DFT results

According to optB88-vdW, Ca2 Cu1 N2 (space group I4/mmm) has an electronic density of states near the Fermi level (within about 0.4 eV) of 0.612 states/eV per atom.
According to hybrid DFT (HSE06), Br4 K2 Te1 (space group I4/mmm) has a bulk modulus of 9 GPa.
According to PET-MAD-S 1.6 (machine-learned potential), B2 Ba1 F10 Sr1 (space group Imm2) has a formation energy from the elements of -3.64 eV atom⁻¹.
According to TASK, a neutral In vacancy (site 2 of 2) in In3Ga2N5 (space group Imm2) (30-atom cell) has a total magnetization of the cell of 3 Bohr magnetons and a largest atomic spin magnetic moment of 0.673 Bohr magnetons.
According to DFT (r2SCAN), a C1 In2 Y6(111) slab (space group Fm-3m) (11.2 Å thick layer) has a surface energy σ of 1.03 J m⁻².
According to hybrid DFT (HSE06), F7 Sr1 Ta1 (space group P2_1/m) has a closest atom–atom distance of 1.914 Å.
At the RPA@PBEsol level, Co1 Os1 V2 (space group P4/mmm) (remark: doubtful: it includes the strain energy of another functional's geometry) shows a ΔH_mix relative to VCo (Pm-3m) and VOs (Pm-3m) of -25.88 meV/atom.
According to optB88-vdW, Ge2 Hf2 V1 (space group P4/mbm) has an electronic density of states near the Fermi level (within about 0.4 eV) of 0.640 states/eV per atom.
At the WC level, an Al3 Au2 Hf2 Ir1 Zr1(010) slab (space group Amm2) (11.6 Å thick layer) shows a work function φ of 3.73 eV.
According to DFT (LDA), Al3 Ir2 Pd1 Zr3 (space group P-62m) has a formation energy from the elements of -0.91 eV atom⁻¹.
According to DFT (PBEsol), a lead-on-sodium substitution (Pb_{Na}) in F6 Fr2 Na1 Rh1 (space group Fm-3m) (1/4 substitution) has a theoretical largest Eg near the Fermi energy of 1.141 eV and a theoretical energy gap between occupied and unoccupied states of 0.000 eV.
According to OFR2, a neutral calcium monovacancy (V_{Ca}) in Ba1 Ca1 Ga2 Pt2 (space group P-3m1) (24 atoms per supercell, pure elements as reference) (remark: doubtful: it includes the strain energy of another functional's geometry) has a defect formation enthalpy ΔHf of 3.03 eV.
At the DFT (PBEsol) level, B4 Pb1 S12 Sn1 Sr2 (space group P-1) (remark: doubtful) shows a mh* (harmonic average over directions) of 0.799 mₑ.
At the SevenNet-l3i5 (machine-learned potential) level, Cl substituting for F (2-fold site) in Zn2SiF8 (space group C2/m) (1 in 24) shows a substitution energy E_sub of 2.67 eV.
According to hybrid DFT (HSE06), a Ba1 O6 Sc2 Sr2(101) slab (space group I4/mmm) (4.0 Å thick layer) has a theoretical E_gap of 4.00 eV.
At the DFT (r2SCAN) level, an aluminum-on-titanium substitution (Al_{Ti}) in a sheet of Hf1 Te6 Ti2 (1/8 substitution) shows a length of lattice vector a of 6.726 Å, a thickness d from the bottommost to the topmost atom of 3.428 Å, a doped-site bond distance d_avg, averaged over the 6 nearest neighbours of 2.810 Å and a ΔA_atom/A_atom of 0.394 %.
At the hybrid DFT (HSE06) level, a Pb1 Se5 Sn4(100) slab (space group C2/m) (6.1 Å thick layer) (remark: doubtful: the cells may differ in a second way, such as a distortion that only some of them made, so their differences needn't come from the stated change) shows a theoretical E_gap of 1.09 eV.
At the DFT (r2SCAN) level, a Hf1 Mg1 Pt2 Sr1(100) slab (space group I-4m2) (8.7 Å thick layer) shows a theoretical E_gap of 0.00 eV.
According to hybrid DFT (HSE06), Au3 In1 Sc4 (space group R-3m) has an electronic density of states near the Fermi level (within about 0.2 eV) of 0.503 states/eV per atom.
At the DFT (r2SCAN) level, Ni1 Pt2 Zn1 (space group P4/mmm) shows a length of lattice vector a of 3.920 Å and a c of 3.520 Å.
At the r2SCAN+SOC level, a gallium-on-titanium substitution (Ga_{Ti}) in Ag1 Ti2 (space group I4/mmm) (1/18 substitution) (remark: doubtful: it includes the strain energy of another functional's geometry) shows a substitution energy E_sub of -0.54 eV.
At the DFT (PBEsol) level, a Li1 Na2 P1 Se4(100) slab (space group I-4) (10.7 Å thick layer) shows an electron affinity (EA) of 3.93 eV.
According to DFT (r2SCAN), an Ag1 Zn6 Zr2(10-10) slab (space group P6/mmm) (13.1 Å thick layer) has a work function φ of 4.34 eV.
At the DFT (r2SCAN) level, a neutral Pd vacancy (site 2 of 5) in HfMnPd14 (space group P4/mmm) (32-atom cell, from the pure elements) (remark: doubtful: it includes the strain energy of another functional's geometry) shows a defect formation enthalpy ΔHf of 0.99 eV.